Calculated properties

Within r2SCAN meta-GGA, AgScF4 (P4/mmm) is found to have a calculated band gap of 3.02 eV.
Within PBEsol+DMFT, H4MnO2F2 (C2/m) is found to have a largest lasting moment of a d shell in the paramagnet of 4.901 μB and a largest instantaneous moment of a d shell of 4.910 μB.
GaHfZr2N4 (P2/m) (on the lattice of ScHfZr2N4) was studied in SevenNet-l3i5 (machine-learned potential), where its bulk modulus equals 217 GPa.
Ti3Ni4Ge4 (Immm) (ε_biax = +1% in the (001) plane, all other strains zero) was studied in r2SCAN meta-GGA, where its mean distance to the nearest neighbour equals 2.431 Å, its shortest distance from Ti to its first shell of neighbours equals 2.646 Å and its longest distance from Ti to its first shell of neighbours equals 2.805 Å.